bare AlN(10-10), surface Al atom (bonded to H and 3 N; 0.1 Å below the adsorbate-free surface's top heavy atom) beside intact adsorbed SiH2I2, coverage 1.08 per nm² | r²SCAN on r²SCAN+rVV10 geometries (remark: at best metastable, as a reacted form is lower) | Bader charge of Al (ground state): 2.38 e | Bader charge of Al (with the core hole, counting its charge): 2.58 e